Computed values

compound  space group  functional  bulk modulus B [GPa]
Rh4GeAs3  Pm  r2SCAN  176
PrMn2Si2  I4/mmm  r2SCAN  90
rocksalt yttrium bismuthide  Fm-3m  r²SCAN+rVV10  61
MgFe3Cr8O16  P-4m2  r²SCAN+U  191
Ru3GaGe2  P-3m1  r2SCAN  232
IrO2  P42/mnm  r2SCAN  299
Cs2Mg3Te4  Ibam  r2SCAN  18
CsBiMnCl6  P312  r²SCAN+U+rVV10  17